Formula	Symmetry	Functional	Result
triclinic C₁₀H₁₃CuN₃O₇	P1̄	r2SCAN+rVV10	electron density of states mass 21 m_e; effective density of conduction states at 300 K 2.4e+21 per cm³; distance to the next conduction band of its spin 0.00 eV; distance to the conduction bottom of the other spin 0.89 eV; hole density of states mass 19 m_e; effective density of valence states at 300 K 2e+21 per cm³
MnRh	Pm-3m	r²SCAN	colour CIELAB (L*) 81; colour CIELAB (a*) 1; colour CIELAB (b*) 3; colour CIELAB (C*) 3